DFT results

formula & system & method & remark & mean effective co-ordination number of strontium & mean Sr bond distance [Å] & average Bader charge on the strontium atoms [e] & shortest Sr–V_O distance [Å] & average change in host bond vectors far from the dopant sites [Å] \\
\hline
free-standing (111) slab of polar orthorhombic (Pca21) Hf₀.₅Zr₀.₅O₂ with 6 cation layers & polar axis c, Hf and Zr in alternate planes, with 1 × (OH⁻ added on the positive face and H⁺ added on the negative face), doped with 1 Sr for Hf and 1 O vacancy per 45 Å² cell, dopants in the outermost cation layer at the polarization's positive face & r2SCAN+rVV10 & not checked against measurements; includes a lasting rearrangement of the host & 6.6 & 2.508 & 1.63 & 3.43 & 0.00 \\